Calculated properties

* Y₄AsTe₃ (100) [I4/mmm], 9.0 Å film: HSE06 (remark: doubtful) density of states within about 0.2 eV of the Fermi level 0.393 states/eV per atom
* ZrMoN [P4/nmm], (100) surface, 4.8 Å film: r2SCAN+SOC density of states within about 0.2 eV of the Fermi level 0.933 states/eV per atom